Task: estimate the BEEF-vdW on rescaled rev-vdW-DF2 geometries result for Ni/Si-terminated NiSi(111) with one Si atom in the outermost plane replaced by Pt (axes b < a < c, Pt relaxes off the site) (remark: the same calculation in rev-vdW-DF2 missed its lab check on pure metals; a host atom moved far off its site; metastable, as a structure with a displaced host atom lies lower).
Answer: E_f(Pt_Si) with respect to solid Pt and Si 0.35 eV and ΔE_seg (this site minus the equivalent site at 4.9 Å depth) -0.87 eV

Task: estimate the transition-state theory on optB88-vdW//r2SCAN+rVV10 result for bis(ethylcyclopentadienyl)ruthenium adsorbed on a full inhibitor layer of trimethoxy(propyl)silane (bound by Si(nPr)(OMe)3 + H* → SiC5H13O2* + CH4O; 2.3 per nm²), less one molecule per cell, on hydroxylated monoclinic ZrO2 (-111) surface with a bridging OH density of 4.5 nm⁻² (1.33 nm² cell, gas at 10 Pa) (remark: not checked against measurements; with estimated vibrations).
Answer: log10 of the equilibrium fractional coverage by the intact molecule at 250 °C, ignoring reactions -1.3